Within PBEsol, rhombohedral ordered Sn₀.₁₂₅Ge₀.₃₇₅Si₀.₅C (space group No. 160) is found to have a formation energy of 0.16 eV per atom.